{"compound": "monoclinic YScNb2O8", "space_group": "No. 3", "system": "ε_biax = +1.5% in the (001) plane, all other strains zero", "method": "GGA-PBEsol", "remark": "doubtful", "elastic strain energy [meV atom⁻¹]": 2.921}
{"compound": "Ba4Bi3", "space_group": "I-43d", "system": "-1.5% biaxial strain in the (111) plane", "method": "GGA-PBEsol", "elastic strain energy [meV atom⁻¹]": 2.784, "mean in-plane stress σ_∥ (positive = tensile) [GPa]": -0.675}
{"compound": "tetragonal Ti2AgIn", "space_group": "No. 99", "system": "uniaxial ε_[100] = +2%, ε_⊥ = 0", "method": "PET-OMat-S (machine-learned potential)", "elastic strain energy [meV atom⁻¹]": 2.430, "longitudinal stress in uniaxial tension (+) or compression (−) [GPa]": 2.057}
{"compound": "monoclinic ordered In0.75Ga0.25N", "space_group": "No. 8", "system": "(100)-plane biaxial strain: -1.2%", "method": "SevenNet-l3i5+D3(BJ) (machine-learned potential)", "elastic strain energy [meV atom⁻¹]": 3.595, "mean in-plane stress σ_∥ (positive = tensile) [GPa]": -3.338}
{"compound": "cristobalite-type BAsO4", "system": "(001)-plane biaxial strain: +3%", "method": "PBE+D3(BJ)", "elastic strain energy [meV atom⁻¹]": 4.174, "mean in-plane stress σ_∥ (positive = tensile) [GPa]": 1.887}
{"compound": "rhombohedral ordered AlP0.5As0.5", "space_group": "No. 160", "system": "(0001)-plane biaxial strain: -1.2%", "method": "PET-OMat-S (machine-learned potential)", "elastic strain energy [meV atom⁻¹]": 3.318, "mean in-plane stress σ_∥ (positive = tensile) [GPa]": -2.052}
{"compound": "Cu6SnSb", "space_group": "Pmm2", "system": "+3% uniaxial strain along [001]", "method": "PBE+D3", "remark": "doubtful", "elastic strain energy [meV atom⁻¹]": 3.182}
{"compound": "alpha-SnS", "system": "(100)-plane biaxial strain: +1.5%", "method": "rev-vdW-DF2", "elastic strain energy [meV atom⁻¹]": 2.678, "mean in-plane stress σ_∥ (positive = tensile) [GPa]": 1.181}
{"compound": "tetragonal ordered Al0.625Ga0.375N", "space_group": "No. 81", "system": "(100)-plane biaxial strain: -2.4%", "method": "PET-OMat-S (machine-learned potential)", "elastic strain energy [meV atom⁻¹]": 11.72, "mean in-plane stress σ_∥ (positive = tensile) [GPa]": -7.295}
{"compound": "trigonal GaAl2As3", "space_group": "No. 156", "system": "(11-20)-plane biaxial strain: +2%", "method": "PET-OMAD-S (machine-learned potential)", "elastic strain energy [meV atom⁻¹]": 7.627, "mean in-plane stress σ_∥ (positive = tensile) [GPa]": 2.629}
{"compound": "rutile MgF2", "system": "(001)-plane biaxial strain: +1%", "method": "LDA", "elastic strain energy [meV atom⁻¹]": 1.309, "mean in-plane stress σ_∥ (positive = tensile) [GPa]": 1.933}
{"compound": "rhombohedral BaTiO3", "system": "ε_biax = +4.5% in the (0001) plane, all other strains zero", "method": "rigid-ion Morse (force field)", "remark": "doubtful", "elastic strain energy [meV atom⁻¹]": 58.80, "mean in-plane stress σ_∥ (positive = tensile) [GPa]": 14.68}
{"compound": "MgCdSn2O6", "space_group": "R3", "system": "+2% biaxial strain in the (0001) plane, other dimensions held", "method": "MACE-MPA-0 (machine-learned potential)", "elastic strain energy [meV atom⁻¹]": 11.14, "mean in-plane stress σ_∥ (positive = tensile) [GPa]": 6.896}
{"compound": "orthorhombic InGaPSb", "space_group": "No. 25", "system": "(100)-plane biaxial strain: +1.2%", "method": "r²SCAN", "elastic strain energy [meV atom⁻¹]": 2.868, "mean in-plane stress σ_∥ (positive = tensile) [GPa]": 1.458}
{"compound": "Bi2Sb4Se3Te6", "system": "two-dimensional crystal, +4% in-plane biaxial strain", "method": "PET-OMat-S+D3(BJ) (machine-learned potential)", "elastic strain energy [meV atom⁻¹]": 21.03, "mean normal membrane stress (tension positive) [N/m]": 2.556}
{"compound": "ZrTi2N3", "space_group": "I4/mmm", "system": "-3% uniaxial strain along [100]", "method": "MACE-MPA-0 (machine-learned potential)", "elastic strain energy [meV atom⁻¹]": 10.21, "longitudinal stress in uniaxial tension (+) or compression (−) [GPa]": -10.38}